Calculated properties

With GGA-PBEsol, we obtain for rubidium platinum arsenide (Rb4PtAs2) in R-3m a mean density of states in a window of roughly ±0.4 eV centred on E_F of 0.679 states/eV per atom. Calculations on substitutional platinum on the palladium site (next to 4 Hf and 8 Pd) in HfMnPd6 intermetallic in P4/mmm (1 in every 24 substituted) with MACE-MPA-0 (machine-learned potential) yield a substitution energy of -0.31 eV.